DFT results

When NaAg2US4 (I-4m2, #119) is calculated with r²SCAN, the magnetic moment is 0.00 μB per atom.
When Y2TiNi4Ge3 (P-4m2, #115) is calculated with r²SCAN, the magnetic moment is 0.18 μB per atom.